CH3CHI(ads) on Cl-precovered Ru(0001) with an Cl areal density of 5.9 × 10^14 cm⁻², 1.02 nm² cell
functional: r²SCAN+rVV10//rev-vdW-DF2
remark: the same calculation in rev-vdW-DF2 missed its lab check on clean surfaces
E_form (ref. CH4(g), HI(g), H2(g)): 0.89 eV
shift in adsorption energy vs. the clean surface (positive if weaker): -1.04 eV

Rh(CH2CHCHCH)/Rh(100)
functional: optB88-vdW//rev-vdW-DF2
remark: the same calculation in rev-vdW-DF2 missed its lab check
reaction energy of formation from solid rhodium, gaseous CH4 and gaseous H2: 3.50 eV

adsorbed Ir(cyclo[CH2CHCHCHCHCH])(EtCp) on the Ir(100) slab
functional: r²SCAN+rVV10//rev-vdW-DF2
remark: the same calculation in rev-vdW-DF2 missed its lab check; an adsorbate's ring lies on the surface, and has nearly left its metal
reaction energy of formation from solid iridium, gaseous CH4 and gaseous H2: 10.26 eV

As vacancy close to the interface between Al2O3 and the As-terminated In0.5Ga0.5As(001) surface, 9.7 Å into the In0.5Ga0.5As from interface 1, the upper As-terminated (001) face of In0.5Ga0.5As against Al2O3, at a site bonded to 2 Ga + 2 In, Fermi level at the VBM of In0.5Ga0.5As, against grey As
functional: r2SCAN meta-GGA
remark: one site in one model; the defect moves or rebonds away from this site; not converged with the cell's size; not checked against measurements
ΔEf, charge state -3: 4.68 eV